Computed values

## TiV2SiC4 (P3m1)
BEEF-vdW results
heat of formation: -0.02 eV per atom

## NaLiGeF6 (P312)
r2SCAN+D3(BJ) results
heat of formation: -2.96 eV per atom

## GeSb2Se4 (R-3m)
rVV10 results
heat of formation: -0.26 eV per atom

## Rb2YSbTe4 (P2/m)
LDA results
remark: doubtful: it includes the strain energy of another functional's geometry
heat of formation: -0.95 eV per atom

## KLaSnF6 (P3)
LDA results
remark: doubtful: it includes the strain energy of another functional's geometry
heat of formation: -3.42 eV per atom

## ordered CdS0.4Se0.6 (R-3m)
r2SCAN results
heat of formation: -0.69 eV per atom

## ScGa3Al2 (P-3m1)
WC results
heat of formation: -0.27 eV per atom

## Zr2TaVN4 (P3m1)
MACE-MPA-0 (machine-learned potential) results
heat of formation: -1.32 eV per atom